Calculated properties

| crystal | symmetry | system | method | remark | result |
|---|---|---|---|---|---|
| hydroxylated anatase TiO2(001), with 4.7 terminal OH per nm² | - | surface O atom (bonded to 2 Ti; 1.4 Å below the adsorbate-free surface's top heavy atom) beside intact adsorbed butanal, coverage 0.78 per nm² | r²SCAN on r²SCAN+rVV10 geometries | the real surface's full reconstruction is left out; at best metastable, as a reacted form is lower; a bond of the surface opens | Bader atomic charge q(O) in the electronic ground state -1.04 e; atoms-in-molecules (AIM) charge on O with the core vacancy present and its charge counted -0.67 e |
| Tl-doped Si₃Ge (P-4m2, 2.08% of Si sites substituted, 7.5×10²⁰ cm⁻³) | - | ordered alloy, periodic array of neutral dopants, site beside 2 Si and 2 Ge, at the undoped r2SCAN lattice, site symmetry mm2, no spin-orbit coupling | r²SCAN | the same calculation in HSE06 missed its lab check; another form is close in energy, and other methods may prefer it | calculated dopant-induced band-gap change ΔE_g between host-derived band edges -0.135 eV |
| reaction Ir(CH2CHCHCH2)(Cp)* → Ir(Cp)* + CH2CHCHCH2* on Ir(211) precovered with 7.7 NH per nm² | - | 1.82 nm² cell | harmonic transition-state theory on r²SCAN+rVV10//rev-vdW-DF2 | the same calculation in rev-vdW-DF2 missed its lab check on clean surfaces' barriers; the barrier may be too high, as the path starts above the reactants' lowest state; any barrier to entering the layer is left out; may be too fast, as any rise to the separated fragments isn't counted | log₁₀ of the reaction probability per gas-surface collision at 300 °C, without blocking by the layer 0.0 |
| InSb (F-43m) with S on 6.25% of the Sb sites (9.0×10²⁰ cm⁻³) | - | periodic array of neutral dopants, at the undoped r2SCAN+rVV10 lattice, no spin-orbit coupling | r²SCAN | the same calculation in HSE06 missed its lab check; the sampled k-points may miss some valleys | increase in the optical gap ΔE_g,opt (undoped host, equal electron density in jellium) 1.145 eV; electron optical mass in the jellium-doped pure host at equal carrier density 0.204 m₀; intraband plasma frequency of the pure host at equal electron doping with a homogeneous neutralizing background 2.47 eV |
| MgZnSe2 | P-4m2 | B on Se's site, an ordered alloy | HSE | - | ZPL energy for hole capture by the -1 charge state 1.50 eV; E_rel (h⁺ capture at q = -1) 0.56 eV; mean energy of the phonons coupled to hole capture by a centre of charge -1 30 meV; lower bound on the Huang–Rhys factor S for hole capture in charge state -1 18.7; classical energy barrier for hole capture by multiphonon emission at charge -1 0.40 eV; peak photon energy emitted if hole capture by the -1 charge state is radiative 0.95 eV |
| Pt(111) clean surface | - | reaction Cl* + H* → HCl (ligand's removal by adsorbed hydrogen; following HCl → Cl* + H*), 1.07 nm² cell | transition-state theory on r²SCAN+rVV10 | not checked against measurements; its electronic state is in doubt; the products lie above the transition state | log₁₀ of the first-order rate constant for crossing the barrier from the start of the path, in s⁻¹, at 100 °C 1.3; log₁₀ of the first-order rate constant for crossing the barrier from the start of the path, in s⁻¹, at 200 °C 3.9; log₁₀ of the first-order rate constant for crossing the barrier from the start of the path, in s⁻¹, at 300 °C 5.6; log₁₀ of the first-order rate constant for crossing the barrier from the start of the path, in s⁻¹, at 400 °C 6.8 |
| wurtzite gallium mononitride | #186 | osmium on the gallium site, charge +3, spin 1, about C3v symmetry, nucleus: Ga with 4 N at 1.94 to 1.96 Å, 4.55 Å from the atom with the most spin, mean of 3 alike | PBEsol on HSE06 geometries | the isotropic part lacks core polarization | A_iso(⁶⁹Ga) -1.51 MHz; axial hyperfine coupling constant b of ⁶⁹Ga (with A∥ = a + 2b) -0.18 MHz |
| amorphous In-Zn-O with In:Zn = 1:3 | - | Zn atom (neighbours O at 1.97, 1.99, 2.00 and 2.00 Å; nearest metal Zn at 2.75 Å), defect-free, quenched sample 6 | r²SCAN | not checked against measurements; a learned potential made the glass | Zn 1s binding energy shift without final-state effects, relative to the Zn average in the defect-free film -0.27 eV |
| an O vacancy near the interface of orthorhombic Hf0.5Zr0.5O2(100) on amorphous SiO2 | - | 0.3 Å into the orthorhombic Hf0.5Zr0.5O2 from interface 2, total charge 0, reaction: the O vacancy + H2 → 2 H on its cations | HSE06 + transition-state theory with a kT/h prefactor | one path at one site in one model; an end point may not be fully relaxed; not checked against measurements | lg(k_f/s⁻¹), ZPE-corrected, at 125 °C 0.3; lg(k_f/s⁻¹), ZPE-corrected, at 400 °C 5.7; log10 k_−1 (k_−1 in s⁻¹, reverse step, ZPE-corrected) at 125 °C -4.1; log10 k_−1 (k_−1 in s⁻¹, reverse step, ZPE-corrected) at 400 °C 3.1 |
| bare Mo(110) surface | - | ordered monolayer of the carboxylic acid C8H8O2 (R-COOH → RCOO* + ½ H2, R = benzyl) | optB88-vdW on rev-vdW-DF2 geometries | not checked against measurements; a small difference, which magnifies errors; at one density or more, a carboxylate has bent over, and binds through its carbon too | reaction energy ΔE_r per molecule inserted into the monolayer (from 3.58 to 4.09 molecules/nm², negative if downhill) -2.9 eV; reaction energy ΔE_r per molecule inserted into the monolayer (from 4.09 to 4.77 molecules/nm², negative if downhill) -2.8 eV |
| bare Pnma-NiSi(010) (shortest cell edge along b) | - | C atom (in CH3; bonded to 3 H, and to Si of the surface) of reacted Pt(MeCp)Me3 (split into C2H6Pt (on Ni and Si), C6H7 (on Ni and Si) and CH3 (on Si)), coverage 0.89 per nm² | RPBE ΔSCF on r²SCAN+rVV10 geometries | its lab check passed, but had no case like this; the thin slab distorts; the surface is metastable, as it has a lower form; other products may be lower | C 1s BE (vs. E_F, one-point calibration to experiment) 283.63 eV |
| (Sr, Hf) co-substituted perovskite BaTiO₃ (4 Sr on Ba sites and 4 Hf on Ti sites per 8 formula units) | - | one quasi-random cell, stress-free | GGA-PBEsol | not checked against measurements | ΔE vs. 0.5 BaTiO₃ (perovskite) + 0.5 SrHfO₃ (perovskite) 54.9 meV per formula unit |